Computed values

Crystal; Space group; Method; Remark; Mean spins with what they induce (V) [μB]
vanadium nickel germanide V₂NiGe; P4/mmm; r²SCAN; With all its spins parallel, the crystal lies 58 meV per spin above this order in r2SCAN, which is far less than in the model. So its spins don't follow the model, and none of these values can be relied on; 1.31